DFT results

With r2SCAN+U, we obtain for Cs2CoAlO4 (C2) a max. atomic moment of 2.74 Bohr magnetons, a magnetisation μ0M of 0.00 T and an E(lowest non-FM order) − E(FM) of -213 meV per magnetic atom.

With r2SCAN meta-GGA, we obtain for KCo4Se4 (Cmmm) a max. atomic moment of 2.13 Bohr magnetons, a magnetisation μ0M of 0.00 T, an abs(P(EF)) of 0.0 % and an E(lowest non-FM order) − E(FM) of -19 meV per magnetic atom.

With r2SCAN meta-GGA, we obtain for Fe(OH)Cl (Cmc21) a max. atomic moment of 3.37 Bohr magnetons, a magnetisation μ0M of 0.00 T and an E(lowest non-FM order) − E(FM) of -1 meV per magnetic atom.

With r2SCAN+U, we obtain for LuFe2HfO6 (P21) a max. atomic moment of 3.99 Bohr magnetons, a magnetisation μ0M of 0.00 T and an E(lowest non-FM order) − E(FM) of -30 meV per magnetic atom.

With r2SCAN meta-GGA, we obtain for ZrMn6Sn4P2 (P6/mmm) a max. atomic moment of 3.61 Bohr magnetons, a magnetisation μ0M of 0.00 T, an abs(P(EF)) of 0.0 % and an E(lowest non-FM order) − E(FM) of -44 meV per magnetic atom.

Calculations on CuNiBr4 (P21) with r2SCAN+U+rVV10 yield a max. atomic moment of 1.62 Bohr magnetons, a magnetisation μ0M of 0.00 T and an E(lowest non-FM order) − E(FM) of -2.5 meV per magnetic atom.

With r2SCAN meta-GGA, we obtain for Ba2CrOsO6 (R-3m) a max. atomic moment of 2.18 Bohr magnetons and a magnetisation μ0M of 0.00 T.

With GGA-PBE, we obtain for Gd2Mg3Au5 (R-3m) a max. atomic moment of 6.97 Bohr magnetons, a magnetisation μ0M of 0.00 T, an abs(P(EF)) of 0.0 % and an E(lowest non-FM order) − E(FM) of -3 meV per magnetic atom.

Calculations on Ba2LaReO6 (I4/m) with r2SCAN meta-GGA yield a max. atomic moment of 0.85 Bohr magnetons, a magnetisation μ0M of 0.00 T, an abs(P(EF)) of 0.0 % and an E(lowest non-FM order) − E(FM) of -19 meV per magnetic atom.

With r2SCAN meta-GGA, we obtain for tetragonal strontium ferromolybdate (I4/m) a max. atomic moment of 3.74 Bohr magnetons, a magnetisation μ0M of 0.38 T, an abs(P(EF)) of 100 % and an E(lowest non-FM order) − E(FM) of 123 meV per magnetic atom. In experiments on it, the saturation magnetisation is 0.25 T (298 K).

Calculations on MoTcF7 (Cmmm) with r2SCAN+U yield a max. atomic moment of 1.55 Bohr magnetons, a magnetisation μ0M of 0.00 T and an E(lowest non-FM order) − E(FM) of -94 meV per magnetic atom.

Calculations on Zr4VSb3 (Cmcm) with GGA-PBE yield a max. atomic moment of 1.95 Bohr magnetons, a magnetisation μ0M of 0.00 T, an abs(P(EF)) of 0.0 % and an E(lowest non-FM order) − E(FM) of -31 meV per magnetic atom.